{"compound": "SiMe3(NEt2) adsorbed on amorphous SiO2 with 4.1 OH per nm²", "system": "coverage 0.69 per nm², intact", "method": "r²SCAN+rVV10", "remark": "one small patch, and a learned potential made the glass; the surface is metastable, as it has a lower form; at best metastable, as a reacted form is lower in r2SCAN+rVV10", "deformation energy of the surface [eV]": 0.29, "deformation energy of the adsorbate [eV]": 0.13, "interaction energy of the deformed adsorbate and surface [eV]": -1.48, "nonlocal dispersion term of the adsorption energy [eV]": -0.45}